## rutile cell of 16 TiO2 formula units with 2 Ti replaced with Al and 1 O atom removed, (110) film, biaxial strain ε = +1%, minimum-energy configuration among those sampled, Cm space group, ideal rutile coordinates with a ≤ b
PBEsol on r2SCAN+rVV10 geometries results
remark: not checked against measurements; the rutile cell can't hold a distortion that may lower it; for one orientation of the dopants
mean Born effective charge Z*aa of O: -2.72 e
mean Born charge of oxygen in the b direction: -2.72 e
mean cc component of the Born effective charge tensor of O: -3.37 e